Calculated properties

SiH3F(a) → SiH3(a) + F(a) on the Si-terminated (112) face of the tetragonal polymorph of MoSi2 by RPBE//rev-vdW-DF2 (remark: not checked against measurements) => surface reaction energy ΔE, each adsorbate in its own cell -1.16 eV